Simulation summary

We ran LDA on Si on the Sb site (next to 6 Se) in a sheet of Sb$_{2}$Se$_{2}$Te (-1.6% in-plane biaxial strain, 7.14% Si doping) (remark: doubtful: the moment doesn't fit the electron count, so bands are partly filled on this k-mesh) and found that its net magnetic moment of the simulation cell (spin only) is 0.553 Bohr magnetons and its maximum site-projected spin moment is 0.075 Bohr magnetons. When a thin film exposing the (100) face of KAlF$_{4}$ (potassium aluminium tetrafluoride) (roughly 7 angstroms thick, using the ordered phase's crystallographic axes, outermost fluorine atoms replaced by chlorine) is calculated with PBE, the avg. NN distance r$_{NN}$ is 1.964 Å, the thickness t measured between outermost atomic centres is 7.695 Å and the distance from a substituted site to the nearest host atom in the film is 2.145 Å.